First-principles data

## 3R-InAgO₂
the relaxation of a second structure type (r²SCAN) results
theoretical shift in the Kohn–Sham gap upon conversion to the chalcopyrite polymorph: -0.73 eV
volume change on transformation to the chalcopyrite structure: 10.4 %